First-principles data

| compound | space group | case | method | result |
|---|---|---|---|---|
| Ta3W3Mo2 | Immm | (010) surface, 11.3 Å film | r2SCAN meta-GGA | mean distance to the closest neighbouring atom 2.716 Å; geometric slab thickness excluding atomic radii 9.078 Å; minimum nearest-neighbour distance 2.654 Å |
| FeLaSi2 | Cmcm | (100)-oriented surface, 4.1 Å slab | r2SCAN meta-GGA | mean distance to the closest neighbouring atom 2.291 Å; geometric slab thickness excluding atomic radii 2.326 Å; minimum nearest-neighbour distance 2.246 Å |
| NiAs-type palladium monotelluride | - | (11-20)-oriented surface, 8.3 Å slab | r2SCAN meta-GGA | mean distance to the closest neighbouring atom 2.692 Å; geometric slab thickness excluding atomic radii 6.300 Å; minimum nearest-neighbour distance 2.667 Å |
| O3-cobalt dioxide | - | 2D form, 2-layer | r2SCAN+D3(BJ) | mean distance to the closest neighbouring atom 1.852 Å; height difference Δz between the highest and lowest atoms 6.290 Å; mean interlayer d-spacing 4.426 Å |
| Pb3SSe2 | P21/m | (010)-oriented surface, 8.5 Å slab | HSE06 hybrid DFT | mean distance to the closest neighbouring atom 2.791 Å; geometric slab thickness excluding atomic radii 6.537 Å; minimum nearest-neighbour distance 2.727 Å |
| Cu8AgPt3 | - | (001)-cut slab, approx. thickness: 13 Å, orientation: {111} (parent cubic basis), substitution: Co for outermost Cu | DFT (PBEsol) | mean distance to the closest neighbouring atom 2.525 Å; height difference Δz between the highest and lowest atoms 10.65 Å; distance from a substituted site to the nearest host atom in the film 2.552 Å |
| Ni3PtCo4 | R3m | (11-20)-oriented surface, 3.8 Å slab | DFT (PBEsol) | mean distance to the closest neighbouring atom 2.325 Å; geometric slab thickness excluding atomic radii 2.764 Å; minimum nearest-neighbour distance 2.194 Å |
| InAu | P63/mmc | (10-10)-oriented surface, 3.7 Å slab | r2SCAN meta-GGA | mean distance to the closest neighbouring atom 2.775 Å; geometric slab thickness excluding atomic radii 2.130 Å; minimum nearest-neighbour distance 2.775 Å |